First-principles data

HSE06 predicts that H on S's site in free-standing monolayer 2H-WS2 has an equilibrium charge state at midgap of 0.00 e, a most positive stable charge state of 1 e and a q_min (stable charge states) of -1 e.